First-principles data

gaseous SiH(SiH3)2, name: hydridobis(silyl)silicon
functional: ωB97M-V//ωB97X-D3(BJ)
adiabatic ionisation potential (AIP): 7.26 eV

gaseous MoOCl(NEt2), name: chloro(diethylamido)oxomolybdenum
functional: B2GP-PLYP-D3(BJ)//ωB97X-D3(BJ)
remark: not checked against measurements; a ground state's spin is unsure; spin-contaminated
adiabatic ionisation potential (AIP): 7.28 eV